r2SCAN+D3(BJ) gives Bi substituting for Y in YTaN2 (space group Pnma) (1 in 8) an electronic DOS in a window of about ±0.4 eV centered on the Fermi energy of 0.200 states/eV per atom.

r2SCAN+D3(BJ) predicts that a 2D slab of SbSeCl (space group #166) (2L) has an E_vac − E_VBM of 5.98 eV.

hybrid DFT (HSE06) gives the (100) facet of FeCuCa2O3S (space group #129) (9.4 Å thin film) a maximum site-projected spin moment of 4.038 μB.

hybrid DFT (HSE06) gives ReRb2Br6 (space group #225) (remark: not the ground state) a calculated E_gap of 2.71 eV.

DFT (PBEsol) gives a lithium atom occupying an iron lattice site (Li_{Fe}) in CsCl-type FeCo (sublattice concentration 1/16) an electronic DOS in a window of about ±0.4 eV centered on the Fermi energy of 0.723 states/eV per atom, a spin polarization around the Fermi energy of -56.15 %, a total spin magnetic moment of the cell of 68.1 μB and a maximum site-projected spin moment of 2.747 μB.

DFT (PBEsol) predicts that the (11-20) surface of BaCo2F6 (space group P-31m) (8.0 Å film) has an EA of 4.49 eV.

EAM (force field) predicts that Cu2AgPd3 (space group #164) has a G_H of 41.41 GPa, a VRH Young's modulus of 114.0 GPa, an elastic constant C11 of 230.8 GPa, an elastic constant C12 of 130.9 GPa, an elastic constant C13 of 109.1 GPa and an elastic constant C33 of 234.7 GPa.

HSE06+D3 predicts that a 2D slab of Sc2S3 (space group #164) (2L) has an E_vac − E_VBM of 7.64 eV.

DFT (r2SCAN) gives ordered GaP0.2As0.4Sb0.4 (space group #119) a formation enthalpy of -0.33 eV/atom.

hybrid DFT (HSE06) gives a potassium atom occupying a lanthanum lattice site (K_{La}) in Pd4ScLa2Sb3 (space group #21) (sublattice concentration 1/6) an electronic DOS in a window of about ±0.4 eV centered on the Fermi energy of 0.365 states/eV per atom.

DFT (PBEsol) predicts that GaCoMnNb (space group #216) has a calculated E_gap of 0.00 eV.

hybrid DFT (HSE06) predicts that Sc3O (space group #182) has an electronic DOS in a window of about ±0.2 eV centered on the Fermi energy of 0.728 states/eV per atom.

DFT (PBEsol) gives the (100) facet of VMoTiO6 (space group #102) (4.7 Å thin film) an E_surf of 1.04 J m-2.

DFT (PBEsol) gives a gallium atom occupying a platinum lattice site (Ga_{Pt}) (site 3 of 3) in Ni4Pt3Co (space group #8) (sublattice concentration 1/12) a unit-cell parameter a of 15.15 angstrom, a b-axis length of 3.692 angstrom, a cell parameter along the c axis of 3.596 angstrom, a ⟨d_NN⟩ (dopant site, 12-fold coordination) of 2.567 angstrom and a lattice volume change on a per-atom basis of -0.603 %.

DFT (PBEsol) gives the (100) surface of BaMg2Sn2 (space group P4/nmm) (9.7 Å film) an electronic DOS in a window of about ±0.2 eV centered on the Fermi energy of 0.297 states/eV per atom.

MACE-MPA-0+D3(BJ) (machine-learned potential) gives AlScY4O9 (space group #14) a transverse sound velocity v_t of the polycrystalline aggregate of 3.424 km/s and a θ_D from elastic constants of 469.7 K.

HISS gives the (10-10) facet of CoNbP (space group #189) (15.6 Å thin film) an electronic DOS in a window of about ±0.2 eV centered on the Fermi energy of 0.519 states/eV per atom.

HLE16 predicts that CrSc2H6 (space group #225) (remark: doubtful) has a ⟨ε_∞⟩ of 14.23 and a directionally averaged long-wavelength refractive index of 3.772.

DFT (PBEsol) predicts that a neutral Pd-on-As antisite (site 2 of 3) in Ca2MnPd3As4 (space group P-4m2) (30-atom cell) has an electronic DOS in a window of about ±0.4 eV centered on the Fermi energy of 0.483 states/eV per atom, a spin polarization around the Fermi energy of 9.73 %, a total spin magnetic moment of the cell of 10.15 μB and a maximum site-projected spin moment of 3.430 μB.

DFT (r2SCAN) gives the (010) facet of InPt5 (space group #65) (6.0 Å thin film) a mean nearest-neighbor separation of 2.761 angstrom, a film thickness measured between the outermost atomic centers of 3.853 angstrom and a min. internuclear distance of 2.759 angstrom.

DFT (PBEsol) predicts that Cd9Se3Te5S (space group P31m) (close pair) has a defect pairing energy (negative when pairing is favourable) of 0.111 eV.

DFT (r2SCAN) gives a cobalt atom occupying a rhodium lattice site (Co_{Rh}) in a sheet of AlRhCl6 (sublattice concentration 1/4) a unit-cell parameter a of 5.948 angstrom, a thickness excluding van der Waals radii of 2.649 angstrom, a ⟨d_NN⟩ (dopant site, 6-fold coordination) of 2.260 angstrom and a relative variation of the area per atom of -0.960 %.

DFT (PBEsol) predicts that Ga2Mg5Ba (space group #71) has a θ_D from elastic constants of 313.1 K.

GW (G₀W₀@r2SCAN) predicts that ordered GaTe0.5S0.5 (space group #186) has a calculated E_gap of 1.70 eV.